{"compound": "lanthanum substituting for aluminum at the 180-degree domain wall on (21-30) in wurtzite AlN", "system": "IDB* model, kink interval 2½ cells, step mechanism: kink motion, charge: 0, wall area per defect: 82 Å²", "method": "r²SCAN+rVV10", "remark": "not checked against measurements", "size of its energy difference between the two domains [eV]": 0.000}